Q: What does DFT-r2SCAN give for Mg4Ag3Au2 (C2/m, no. 12)?
A: The dNN(Ag–Ag) is 2.78 Å, the first-neighbor distance r(Mg–Au) is 2.79 Å and the first-neighbor distance r(Mg–Ag) is 2.82 Å.

Q: What does DFT-r2SCAN give for Li3CuAl2O6 (C2/m, no. 12)?
A: The first-neighbor distance r(Al–O) is 1.91 Å, the first-neighbor distance r(Cu–O) is 1.98 Å and the first-neighbor distance r(Li–O) is 2.06 Å.